DFT results

Q: What does r2SCAN+rVV10//rev-vdW-DF2 give for CH2CH2OH adsorbed on Mo(110) precovered with 2.3 (Cp) per nm² (1.75 nm² cell) (remark: the same calculation in rev-vdW-DF2 missed its lab check on clean surfaces; the clean surface was searched harder than the layer; the clean surface's cell may differ in width)?
A: The coverage-induced change in adsorption energy from the clean surface (positive if weaker) is 0.37 eV.